formula	system	theory	magnetic moment [μB/atom]
cubic NiO6Sr2W	at 2 GPa	r2SCAN	0.20